{"compound": "SiO2(101) (α-cristobalite, single SiOH: 4.9 nm⁻²)", "system": "surface O atom (bonded to Si, and to Sb of the adsorbate; 0.4 Å below the adsorbate-free surface's top heavy atom) beside the adsorbed product of the step O-Sb(NMe2)2* + H → O-Sb(NMe2)(NMeCH2)* + H2 (earlier: Sb(NMe2)3 binds at O-H and loses NMe2 as HNMe2), coverage 0.61 per nm²", "method": "r²SCAN+rVV10", "remark": "the product may have lower forms", "interatomic distance between bonded O and Si atoms [Å]": 1.61, "O–Sb bond length to the adsorbate [Å]": 1.97}
{"compound": "silicon carbide (SiC)", "space_group": "P63mc", "system": "silicon recoil atom, 4H polytype, on one of the polytype's inequivalent sites, bonded to 4 C, 192-atom cell at 0 K, kicked about 3° off [0001], 3° from pointing at a bonded neighbour, on a line that passes 0.1 Å from the C atom 1.9 Å ahead", "method": "r²SCAN molecular dynamics", "remark": "not checked against measurements", "total formation energy of the relaxed defects left by a recoil of 61.6 eV [eV]": 5.95, "total formation energy of the relaxed defects left by a recoil of 67.5 eV [eV]": 17.59, "total formation energy of the relaxed defects left by a recoil of 74 eV [eV]": 17.53}
{"compound": "fluorinated bixbyite In2O3(111) surface (3.4 bridging F/nm²)", "system": "surface In atom (bonded to 5 O, and to Cl of the adsorbate; 1.3 Å below the adsorbate-free surface's top heavy atom) beside reacted SiMe3Cl (split into C3H9FSi (with F from the slab, with no bond to the surface) and Cl (on In)), coverage 0.56 per nm²", "method": "PBEsol ΔSCF on r²SCAN+rVV10 geometries", "remark": "its lab check passed, but had no case like this; other products may be lower", "In 3d5/2 binding energy shift relative to the substrate peak [eV]": 0.25}
{"compound": "monoclinic HfO2", "space_group": "P21/c", "system": "Si on Hf's site next to interstitial H, net spin 0 μB at charge +1 and 1 μB at charge 0", "method": "HISS", "remark": "one charge is never the lowest (negative U); one vibration describes it poorly; from an extrapolated curve; such barriers missed their lab check, and real ones can be far lower", "ΔEb for electron capture, q = +1 (classical, from potential energy curves along the configuration coordinate) [eV]": 0.32, "activation barrier for capture of an electron at charge +1, Marcus model [eV]": 0.22}
{"compound": "Ti-N bond breaking by aqueous HCl etchant on surface-oxidized Ti nitride (surface cluster model Ti(OH)3-NHTi(OH)3)", "system": "3 further explicit waters, etchant at 1 mol/L, its parts already together, a path on which the metal first binds the new group", "method": "PBE0-D3(BJ)/SMD//B3LYP-D4", "remark": "this method missed its lab check; includes the metal's uptake of water; the metal may hold too few waters; forms with a further bridge, which can be much lower, were left out", "ΔG of the reactant complex vs. separated reactants (25 °C) [kJ mol⁻¹]": -47.8}
{"compound": "acidic Si–O hydrolysis (cluster: SiF3-OSiH3, model for: SiO2, etchant: aq. H3O⁺)", "system": "2 further explicit waters, etchant at 1 mol/L, associative path", "method": "PBE0-D3(BJ)/SMD//B3LYP-D4", "remark": "this method missed its lab check; the change with temperature is unreliable; probably too high, as the hydronium must stay beside the bond", "log10 of the Eyring rate constant per bond (s⁻¹) at 80 °C and 1 M etchant": 1.5, "log10 of the Eyring rate constant per bond (s⁻¹) at 160 °C and 1 M etchant": 1.9}
{"compound": "gaseous GaMe2(SH)", "system": "name: dimethyl(sulfanyl)gallium", "method": "G0W0@ωB97X-D3(BJ)//ωB97X-D3(BJ)", "ionization energy of occupied level 1, counted from the highest, degenerate levels grouped [eV]": 9.7}
{"compound": "the reaction Si3H8* → SiH3SiH2* + SiH3* on Ni-terminated δ-Ni2Si(100) (axes b < a < c) precovered with 2.9 PF3 per nm²", "system": "1.05 nm² cell", "method": "harmonic transition-state theory on RPBE//rev-vdW-DF2", "remark": "the layer rearranges into a higher form than its reference, and a lower one may exist; the barrier may be too low, as DFT didn't follow the whole path", "base-10 logarithm of the per-site reverse rate constant in s⁻¹ at 300 °C and unit coverages": 0.1, "log10 of the probability of reaction per impinging gas molecule at 300 °C, provided the layer does not block it": -0.1}
{"compound": "pristine InP(110) surface", "system": "reaction WF6 → WF5* + F* (dissociative adsorption), 1.47 nm² cell", "method": "rev-vdW-DF2//r²SCAN+rVV10", "remark": "r2SCAN+rVV10 missed its lab check on barriers", "barrier height referenced to the adsorbed state [eV]": 0.85, "apparent activation energy (TS relative to the separated reactants) [eV]": 0.27, "barrier for the reverse reaction [eV]": 0.57, "Ea,overall (largest energy increase from any state to a later one) [eV]": 0.85}
{"compound": "amorphous Si3N4 surface with 4.3 F/nm² and 4.3 NH/nm²", "system": "etch step (*N)3SiF + CF4(g) → (*N)2SiF2 + *N(CF3) (CF4 breaking the Si-N back bond), at the Si that starts bonded to F at 1.58, N at 1.73, N at 1.77 and N at 1.80 Å, whose 1.73 Å bond breaks, 1.16 nm² cell", "method": "transition-state theory on rev-vdW-DF2//r²SCAN+rVV10", "remark": "r2SCAN+rVV10 missed its lab check on barriers; a lower path may exist; a structure isn't fully relaxed; its edge-sharing tetrahedra may be unusually reactive; one patch of a glass that a learned potential made; one site of one small amorphous model; the surface is metastable, as it has a lower form", "log₁₀[r(1 Torr, 25 °C)/s⁻¹] for reaction from the gas phase (r per free site)": -52.2, "log₁₀[r(1 Torr, 250 °C)/s⁻¹] for reaction from the gas phase (r per free site)": -28.8, "log₁₀[r(1 Torr, 600 °C)/s⁻¹] for reaction from the gas phase (r per free site)": -16.1, "common logarithm of the rate coefficient in s⁻¹ for crossing the barrier from the adsorbed state at 25 °C": -45.7, "common logarithm of the rate coefficient in s⁻¹ for crossing the barrier from the adsorbed state at 250 °C": -21.0, "common logarithm of the rate coefficient in s⁻¹ for crossing the barrier from the adsorbed state at 600 °C": -7.8}
{"compound": "zinc blende GaN co-doped with 16.7% Be and 16.7% Hf on the cation sites", "system": "stress-free, one quasi-random Ga32Be8Hf8N48 cell", "method": "HSE06 on r²SCAN+rVV10 geometries", "remark": "not checked against measurements; sensitive to the k-mesh or electronic state", "total energy difference with respect to the wurtzite phase [meV per formula unit]": 28.5}
{"compound": "zinc-blende Si0.5Ge0.5", "space_group": "F-43m", "system": "Cr interstitial defect, an ordered alloy, charge +1, spin 5/2, about Td symmetry, nucleus: Ge with 4 Si at 2.39 to 2.40 Å, 4.9 Å from the atom with the most spin, mean of 4 alike", "method": "r²SCAN on HSE06 geometries", "remark": "the isotropic part lacks core polarization", "isotropic ⁷³Ge hyperfine constant [MHz]": -2.25, "⁷³Ge dipolar hyperfine constant T (A∥ = a_iso + 2T) [MHz]": -0.10}
{"compound": "amorphous SiO2 between W(110) electrodes with 1.8 more O per nm²", "system": "O atom (bonded to 2 Si at 1.61 to 1.67 Å with an angle of 126°; 2.4 Å from the defect's centre; 3.4 Å into the amorphous SiO2 from the electrode's outer plane) at an O vacancy (1.7 Å into the amorphous SiO2 from the electrode's outer plane) in a stack", "method": "LAK ΔSCF on r²SCAN geometries", "remark": "atoms' shifts narrowly missed their lab check; one small model of the interface; the stack has a lower, rebuilt form; the oxide's binding energies are probably too high", "O 1s BE (vs. EF, calibrated to one measured line) [eV]": 531.95}
{"compound": "diniobium nitride (Nb2N)", "space_group": "P-31m", "system": "Sc diffusion via vacancies, on Nb's site, paired with a vacancy of Nb", "method": "DFT-r2SCAN", "remark": "not checked against measurements; activation energies built on it missed their lab check", "Em in the (001) plane [eV]": 3.17, "Em (3D), upper bound [eV]": 3.73, "highest saddle-point energy for solute jumps, relative to the most stable solute–vacancy pair [eV]": 2.38}
{"compound": "diamond-cubic Ge", "space_group": "Fd-3m", "system": "N on Ge's site next to Si on Ge's site, at the measured lattice, charge -1, Cs symmetry, local vibrational mode: the 3rd highest of 5, mainly a stretch of Ge-Si", "method": "DFT-r2SCAN", "KE(defect Si)/KE(mode)": 0.77, "kinetic energy distribution (KED) fraction for one germanium atom 2.40 Å from the defect's silicon": 0.18, "angular deviation from ⟨111⟩ of the motion of the silicon atom in the defect [degrees]": 3}
{"compound": "cubic strontium titanate", "system": "Co incorporated on the Sr sublattice", "method": "DFT-r2SCAN", "net atomic charge of Co from Bader analysis, defect charge state +3 [e]": 1.68, "net atomic charge of Co from Bader analysis, defect charge state 0 [e]": 1.34, "net atomic charge of Co from Bader analysis, defect charge state -1 [e]": 0.98}